Simulation summary

Mg3CdTe4 (P-43m, #215), Pt interstitial defect, ordered phase of the alloy
functional: DFT-HSE06
remark: a lower state may be missing; spin-orbit coupling matters here, and is left out; less sure for a partly filled d or f shell; a charge may not be stable; the host's gap may be too narrow; this method missed its lab check
ε(+/2+) − E_v: 0.05 eV
E_c − ε(+/2+): 2.70 eV

In-Ga-Zn oxide (amorphous, 1:4:1 metal atomic ratio), Ga atom (bonded to 4 O; 3.37 Å from the defect) at an O vacancy (charge +2; the missing O was bonded to 3 Ga; nearest metals Ga at 2.4 Å, Ga at 2.8 Å, Ga at 2.9 Å, Ga at 3.2 Å and Ga at 3.3 Å)
functional: HSE06 on r2SCAN geometries
remark: such values missed their lab check; a learned potential made the glass; includes a lasting rearrangement of the glass
⁷¹Ga C_Q: 22.5 MHz

wurtzite AlN (P63mc), Mo on Al's site, charge -1, spin 2, about C1 symmetry, nucleus: Al with 4 N at 1.86 to 1.91 Å, 3.13 Å from the atom with the most spin
functional: DFT-HSE06
net unpaired spin inside the atomic Voronoi polyhedron: 0.021 electrons
net s-electron spin within the atom's projector augmented-wave sphere: 0.002 electrons
N_p↑ − N_p↓ in the atom's PAW sphere: 0.004 electrons
d-projected spin magnetization within the atom's PAW sphere: 0.003 electrons

trinickel aluminide (Pm-3m, #221), L1₂, sheared along [-1-12] on (111), normal and other shear stresses relaxed
functional: DFT-PBEsol
remark: past the first instability in PBEsol
bond distance r_Ni–Al (bond with the largest elongation, shear strain 17.5%): 2.638 Å
bond distance r_Ni–Al (bond with the largest elongation, shear strain 21%): 2.683 Å
bond distance r_Ni–Al (bond with the largest elongation, shear strain 24.5%): 2.732 Å
bond distance r_Ni–Al (bond with the largest elongation, shear strain 28%): 2.784 Å
bond distance r_Ni–Al (bond with the largest elongation, shear strain 31.5%): 2.839 Å
bond distance r_Ni–Al (bond with the largest elongation, shear strain 35%): 2.894 Å

elementary step Ir(hfac)(CO)2* → Ir(CF3C(O)CC(CF3)O)(CO)2* + H* on Al-precovered Ir(111) (11.2 Al/nm²), 1.61 nm² cell, hfac: hexafluoroacetylacetonate
functional: harmonic transition-state theory on optB88-vdW//rev-vdW-DF2
remark: the same calculation in rev-vdW-DF2 missed its lab check on clean surfaces' barriers; the surface itself rearranges; it may split as it lands; the layer rearranges into a higher form than its reference, and a lower one may exist; the search may have missed a lower arrangement of the layer; only an estimate, as no saddle converged; may be too fast, as any rise to the separated fragments isn't counted; further bonds break past the saddle
log10 of the rate constant of the forward reaction in s⁻¹ at 200 °C: -8.8
log10 of the rate constant of the forward reaction in s⁻¹ at 300 °C: -4.8
log10 of the rate constant of the forward reaction in s⁻¹ at 400 °C: -2.0

La2O3 (0001) (hexagonal, hydroxylated, 10.0 OH/nm²), reaction O-Ta(NtBu)(NEt2)2* + H2O → O-Ta(NtBu)(NEt2)(OH)* + HNEt2 (co-reactant's ligand exchange; following O-H* + Ta(NtBu)(NEt2)3 → O-Ta(NtBu)(NEt2)2* + HNEt2; the grafted Ta is bonded to one O and one OH of the surface), periodic surface cell, 1.20 nm²
functional: transition-state theory on r2SCAN+rVV10
remark: this method missed its lab check on barriers; the barrier may be largely the molecule's release from another site; the products lie above the transition state
log10 of the rate constant in s⁻¹ from the adsorbed state at 100 °C: 11.0
log10 of the rate constant in s⁻¹ from the adsorbed state at 200 °C: 11.4
log10 of the rate constant in s⁻¹ from the adsorbed state at 300 °C: 11.7
log10 of the rate constant in s⁻¹ from the adsorbed state at 400 °C: 11.9

bcc Mo Σ13 (510)[001] symmetric tilt grain boundary containing Ni, one solute per 0.76 nm² of boundary area
functional: DFT-r2SCAN
remark: not checked against measurements
E_seg^FS (substitutional site in bulk Mo → as-cleaved surface site, negative = bound): -1.43 eV

bare Si0.5Ge0.5(100), with buckled dimers (p(2×2)), etch step (*Ge)2(*SiF)GeF → (*Ge)2GeF2 + *Si (F moving from its neighbour; once the site has reacted with 1 F2), 1.22 nm² cell
functional: r2SCAN+rVV10
remark: one random arrangement of the alloy
ZPE correction to E_a: -0.04 eV
zero-point correction to the reaction energy: -0.03 eV

melt-quenched amorphous InGaZnO4 (quench rate 270 K/ps), O atom (bonded to 3 In and 1 Ga; to 2 In and 1 Ga without the defect; 3.56 Å from the defect) at an O vacancy holding one H (charge -1; as H on metal; the missing O was bonded to 1 In, 1 Ga and 2 Zn; nearest metals Ga at 1.7 Å, Zn at 1.9 Å, In at 2.1 Å, Zn at 2.2 Å and Zn at 3.4 Å)
functional: DFT-r2SCAN
remark: such values missed their lab check; a learned potential made the glass; metals trap two of the electrons, and in HSE06 such forms are almost never as stable as charge +1
C_Q (e²qQ/h) of ¹⁷O: 3.20 MHz
asymmetry parameter η of the electric field gradient tensor: 0.37

bare rutile TiO2(110), reaction Ti* + 2 Zn(CH3)2(g) → [2 Zn in Ti's place]* + Ti(CH3)4(g) at a top Ti atom (originally bonded to 5 O), 1.15 nm² cell
functional: ωB97M-V//r2SCAN+rVV10
remark: not checked against measurements; sensitive to the slab's thickness
conversion reaction energy: 3.27 eV

In-Ga-Zn oxide (amorphous, 3:1:2 metal atomic ratio), O atom (bonded to 4 In; 2.55 Å from the defect) at interstitial H (charge -1; as H on metal; nearest metals Zn at 1.7 Å, In at 1.9 Å, In at 2.2 Å, In at 2.8 Å and In at 3.2 Å)
functional: DFT-r2SCAN
remark: such values missed their lab check; a learned potential made the glass; usually not the lowest form at this charge; the sign means little, as η is near 1
C_Q (e²qQ/h) of ¹⁷O: -1.18 MHz
asymmetry parameter η of the electric field gradient tensor: 0.97

amorphous oxide of Ga and Zn in the atomic ratio 1:2, Zn atom (bonded to 4 O; 3.50 Å from the defect) at interstitial H (charge -1; as a hydroxyl; nearest metals Zn at 2.5 Å, Ga at 2.5 Å, Zn at 2.6 Å, Ga at 2.7 Å and Zn at 2.8 Å)
functional: DFT-r2SCAN
remark: such values missed their lab check; a learned potential made the glass; it may ionize in a larger cell; metals trap two of the electrons, and in HSE06 such forms are almost never as stable as charge +1
⁶⁷Zn quadrupole coupling C_Q (eQV_zz/h): 18.1 MHz
asymmetry parameter η of the electric field gradient tensor: 0.45

molybdenum mononitride (Pnma, #62), Br at a vacancy trap on the Mo sublattice, Br surrounded by 5 Mo and 6 N, with matrix N pushed off the regular sites
functional: DFT-r2SCAN
Bader charge on Br: -0.44 e
Bader atomic volume of bromine: 16.7 Å³

O vacancy with added NH near the interface of SiO2 on the polar faces of GaN, a-SiO2/GaN(0001) Ga-face, interface 1, 0.7 Å into the a-SiO2
functional: DFT-HSE06
remark: one site in one model; shallow levels aren't counted
stable charge state at the VBM of GaN: 2 e
favored charge state under n-type-limit conditions, E_F = E_C of GaN: 0.00 e

interstitial diffusion of H along the (11-21) twin boundary of WC-type TaN
functional: RPBE
remark: not checked against measurements
migration energy along [1-100]: 0.90 eV
migration energy along [11-2-6]: 0.90 eV
minimum migration barrier over directions, relative to the bulk value: -0.99 eV
migration barrier in the easiest direction minus the bulk's, plus the segregation energy: -1.17 eV

amorphous Si4O5N2, reaction Si-O + HCl → Si-Cl + H-O of one molecule with one Si-O bond, at one 1.63 Å bond picked for a low transition state, with the attacked Si bonded to 3 O and 1 N, and the leaving O to 2 Si at an angle of 131° to the bond, with the molecule beside it, before it reacts
functional: r2SCAN+rVV10
remark: a learned potential made the glass
Bader charge on Si at the site of attack: 3.22 e
QTAIM charge of the leaving O atom: -1.64 e
Bader charge on the Cl atom of the molecule: -0.38 e
q_Bader(transferred H): 0.37 e